Simulation summary

orthorhombic ordered Ta0.5Nb0.5As (space group Imm2, no. 44), (110) face | r²SCAN+rVV10 | E_vac − EF: 4.20 eV
orthorhombic Sc4As3Te (space group Cmmm, no. 65), (201) face | DFT (r2SCAN) | E_vac − EF: 3.72 eV
hexagonal Na6MnO4 (space group P63mc, no. 186), (10-10) face | DFT (r2SCAN) | E_vac − EF: 2.18 eV
hexagonal Zr5Al4 (space group P63/mcm, no. 193), (30-34) face | DFT (r2SCAN) | E_vac − EF: 3.95 eV